{"formula": "a shorted capacitor of polar (Pca21) Hf0.5Zr0.5O2 (001) between Mo(110) electrodes", "case": "8 cation planes thick, ordered alloy, bcc Mo strained to fit the film, abrupt single-domain model, polarization counted from cubic fluorite, with 1/2 O added and 1/2 H added for each outermost cation at its top interface, polarized toward the top interface", "xc": "r2SCAN+rVV10", "remark": "not checked against measurements", "out-of-plane electric field in the film (negative if it opposes the polarization) [MV/cm]": -0.4}
{"formula": "a shorted capacitor of polar (Pca21) Hf0.5Zr0.5O2 (001) between Ta-ended TaN(111) electrodes", "case": "8 cation planes thick, ordered alloy, rock-salt TaN strained to fit the film, abrupt single-domain model, polarization counted from cubic fluorite, with 1/2 H added for each outermost cation at its top interface, polarized away from the top interface", "xc": "TASK on r2SCAN+rVV10 geometries", "remark": "not checked against measurements", "out-of-plane electric field in the film (negative if it opposes the polarization) [MV/cm]": 6.0}
{"formula": "polar orthorhombic Hf0.5Zr0.5O2(111) thin film (space group Pca2_1) with iridium (111) top and bottom electrodes shorted together", "case": "6 cation planes thick, ordered alloy, fcc Ir strained to fit the film, abrupt single-domain model, polarization counted from cubic fluorite, with 1/2 N added for each outermost cation at its top interface, polarized away from the top interface", "xc": "r2SCAN+rVV10", "remark": "not checked against measurements", "out-of-plane electric field in the film (negative if it opposes the polarization) [MV/cm]": -3.4}
{"formula": "a shorted capacitor of polar (Pca21) Hf0.5Zr0.5O2 (001) between HfN(110) electrodes", "case": "8 cation planes thick, ordered alloy, rock-salt HfN strained to fit the film, abrupt single-domain model, polarization counted from cubic fluorite", "xc": "r2SCAN+rVV10", "remark": "not checked against measurements; the electrode is strained by up to 5.1%", "out-of-plane electric field in the film (negative if it opposes the polarization) [MV/cm]": -3.2}
{"formula": "a shorted capacitor of polar (Pca21) Hf0.5Zr0.5O2 (111) between Rh(111) electrodes", "case": "6 cation planes thick, ordered alloy, fcc Rh strained to fit the film, abrupt single-domain model, polarization counted from cubic fluorite, with 1/2 O added for each outermost cation at its top interface, polarized away from the top interface", "xc": "TASK on r2SCAN+rVV10 geometries", "remark": "not checked against measurements", "out-of-plane electric field in the film (negative if it opposes the polarization) [MV/cm]": -3.4}
{"formula": "wurtzite Al0.67Sc0.33N(0001) film sandwiched between Ti-terminated TiN(111) electrodes under short-circuit conditions", "case": "8 cation planes thick, ordered alloy with zigzag chains of the rarer cation, rock-salt TiN strained to fit the film, abrupt single-domain model, with Sc in place of all the outermost cations at its top interface, polarized away from the top interface", "xc": "LDA on r2SCAN+rVV10 geometries", "remark": "not checked against measurements; the electrode is strained by up to 5.6%; carriers spilled into the film in r2SCAN+rVV10, so barriers and fields reflect a pinned band edge, not the interface", "out-of-plane electric field in the film (negative if it opposes the polarization) [MV/cm]": 12.4}
{"formula": "short-circuited RuAl(110)/Hf0.5Zr0.5O2(001)/RuAl(110) capacitor with a ferroelectric Pca2_1 film", "case": "8 cation planes in the ordered alloy film, lattice mismatch taken up by straining the CsCl-type RuAl, sharp-interface monodomain model, polarization relative to the cubic fluorite parent", "xc": "TASK on r2SCAN+rVV10 geometries", "remark": "not checked against measurements", "out-of-plane electric field in the film (negative if it opposes the polarization) [MV/cm]": 0.3}
{"formula": "shorted metal-ferroelectric-metal structure of Pca2_1 Hf0.5Zr0.5O2(111) with Ru(0001) as top and bottom electrodes", "case": "6 cation planes, ordered alloy, hcp Ru strained to fit the film, single-domain abrupt model, P vs cubic fluorite, top-interface electrode layer of Mo instead of Ru, P↓ away from the top", "xc": "PBEsol on r2SCAN+rVV10 geometries", "remark": "not checked against measurements", "out-of-plane electric field in the film (negative if it opposes the polarization) [MV/cm]": 5.3}
{"formula": "a shorted capacitor of polar (Pca21) Hf0.5Zr0.5O2 (001) between W(110) electrodes", "case": "8 cation planes thick, ordered alloy, bcc W strained to fit the film, abrupt single-domain model, polarization counted from cubic fluorite, with 1/2 N added for each outermost cation at its top interface, polarized away from the top interface", "xc": "RPBE on r2SCAN+rVV10 geometries", "remark": "not checked against measurements", "out-of-plane electric field in the film (negative if it opposes the polarization) [MV/cm]": 1.7}
{"formula": "short-circuited TiN(111)/Pca2_1-Hf0.5Zr0.5O2(001)/TiN(111) heterostructure with each electrode terminated by its Ti plane", "case": "8 cation planes thick, ordered alloy, rock-salt TiN strained to fit the film, abrupt single-domain model, polarization counted from cubic fluorite, with Hf in place of all the outermost cations at its top interface, polarized away from the top interface", "xc": "LDA on r2SCAN+rVV10 geometries", "remark": "not checked against measurements; the film became distorted at an interface", "out-of-plane electric field in the film (negative if it opposes the polarization) [MV/cm]": -2.1}
{"formula": "wurtzite Al0.67Sc0.33N(0001) capacitor with short-circuited Mo(110) electrodes", "case": "8 cation planes thick, ordered alloy with zigzag chains of the rarer cation, bcc Mo strained to fit the film, abrupt single-domain model, with Pt in place of the metal of the electrode's first plane at its top interface, polarized away from the top interface", "xc": "r2SCAN+rVV10", "remark": "not checked against measurements; an electrode reconstructed", "out-of-plane electric field in the film (negative if it opposes the polarization) [MV/cm]": -3.2}
{"formula": "short-circuited TiN(111)/Pca2_1-ZrO2(001)/TiN(111) heterostructure with each electrode terminated by its Ti plane", "case": "8 cation planes thick, rock-salt TiN strained to fit the film, abrupt single-domain model, polarization counted from cubic fluorite, with 1/2 O removed and 1/2 F added for each outermost cation at its top interface, polarized away from the top interface", "xc": "PBEsol on r2SCAN+rVV10 geometries", "remark": "not checked against measurements; a band edge is near the Fermi level in r2SCAN+rVV10, so carriers may spill into the film", "out-of-plane electric field in the film (negative if it opposes the polarization) [MV/cm]": -2.2}
{"formula": "short-circuited Ru(0001)/wurtzite AlN(0001)/Ru(0001) capacitor", "case": "8 cation planes thick, hcp Ru strained to fit the film, abrupt single-domain model, with 2/3 N added for each outermost cation at its top interface, polarized away from the top interface", "xc": "TASK on r2SCAN+rVV10 geometries", "remark": "not checked against measurements", "out-of-plane electric field in the film (negative if it opposes the polarization) [MV/cm]": 7.9}
{"formula": "a shorted capacitor of tetragonal (P4mm) KNbO3 (001) between VN(001) electrodes", "case": "17 cation planes thick, ending in KO, rock-salt VN strained to fit the film, started as one domain, polarity named as it started", "xc": "r2SCAN+rVV10", "remark": "not checked against measurements; the film split into two opposed domains, so its polarization and field are only means; carriers spilled into the film in r2SCAN+rVV10, so barriers and fields reflect a pinned band edge, not the interface; rough, as the potential in the film isn't linear", "out-of-plane electric field in the film (negative if it opposes the polarization) [MV/cm]": -0.1}
{"formula": "a shorted capacitor of polar (Pca21) Hf0.5Zr0.5O2 (001) between SrO-ended SrVO3(001) electrodes", "case": "8 cation planes thick, ordered alloy, cubic perovskite SrVO3 strained to fit the film, abrupt single-domain model, polarization counted from cubic fluorite", "xc": "RPBE on r2SCAN+rVV10 geometries", "remark": "not checked against measurements; the electrode is strained by up to 6.8%; sensitive to spin", "out-of-plane electric field in the film (negative if it opposes the polarization) [MV/cm]": 4.3}
{"formula": "a shorted capacitor of wurtzite Ga0.67Sc0.33N (0001) between Ru-ended RuAl(001) electrodes", "case": "8 cation planes thick, ordered alloy with zigzag chains of the rarer cation, CsCl-type RuAl strained to fit the film, single domain", "xc": "PBEsol on r2SCAN+rVV10 geometries", "remark": "not checked against measurements; an interface reacted", "out-of-plane electric field in the film (negative if it opposes the polarization) [MV/cm]": -2.9}
{"formula": "polar orthorhombic Hf0.5Zr0.5O2(111) thin film (space group Pca2_1) with platinum (111) top and bottom electrodes shorted together", "case": "6 cation planes thick, ordered alloy, fcc Pt strained to fit the film, abrupt single-domain model, polarization counted from cubic fluorite, with Y in place of all the outermost cations and 1/2 O removed for each outermost cation at its top interface, polarized toward the top interface", "xc": "PBEsol on r2SCAN+rVV10 geometries", "remark": "not checked against measurements; an electrode reconstructed", "out-of-plane electric field in the film (negative if it opposes the polarization) [MV/cm]": 2.2}
{"formula": "wurtzite Al0.86Sc0.14N(0001) film sandwiched between N-terminated TaN(111) electrodes under short-circuit conditions", "case": "8 cation layers thick, ordered alloy with minority cations in zigzag chains, rock-salt TaN strained to match the film, abrupt interfaces, single domain", "xc": "PBEsol on r2SCAN+rVV10 geometries", "remark": "not checked against measurements; an electrode reconstructed", "out-of-plane electric field in the film (negative if it opposes the polarization) [MV/cm]": -0.4}
{"formula": "FE PbTiO3 (tetragonal, P4mm, (001) orientation) between the Ni-terminated faces of two NiAl(001) electrodes shorted together", "case": "16 cation planes thick, ending in TiO2 below and PbO above, CsCl-type NiAl strained to fit the film, abrupt single-domain model, polarized toward the top interface", "xc": "LDA on r2SCAN+rVV10 geometries", "remark": "not checked against measurements; a band edge may be pinned at the Fermi level", "out-of-plane electric field in the film (negative if it opposes the polarization) [MV/cm]": -1.8}
{"formula": "T-phase (P4mm) PbTiO3 (001) layer between two grounded Fe (001) contacts", "case": "17 cation planes with TiO2 outermost, Fe in the bcc structure strained to the film's in-plane cell, sharp-interface monodomain model", "xc": "r2SCAN+rVV10", "remark": "not checked against measurements; carriers spilled into the film in r2SCAN+rVV10, so barriers and fields reflect a pinned band edge, not the interface", "out-of-plane electric field in the film (negative if it opposes the polarization) [MV/cm]": -1.3}
{"formula": "shorted metal-ferroelectric-metal structure of Pca2_1 HfO2(001) with W(110) as top and bottom electrodes", "case": "8 cation planes thick, bcc W strained to fit the film, abrupt single-domain model, polarization counted from cubic fluorite, with 1/2 N added for each outermost cation at its top interface, polarized toward the top interface", "xc": "RPBE on r2SCAN+rVV10 geometries", "remark": "not checked against measurements", "out-of-plane electric field in the film (negative if it opposes the polarization) [MV/cm]": 1.1}
{"formula": "shorted metal-ferroelectric-metal structure of Pca2_1 ZrO2(111) with Ru(0001) as top and bottom electrodes", "case": "6 cation planes thick, hcp Ru strained to fit the film, abrupt single-domain model, polarization counted from cubic fluorite, with 1/2 F added for each outermost cation at its top interface, polarized away from the top interface", "xc": "PBEsol on r2SCAN+rVV10 geometries", "remark": "not checked against measurements", "out-of-plane electric field in the film (negative if it opposes the polarization) [MV/cm]": 1.2}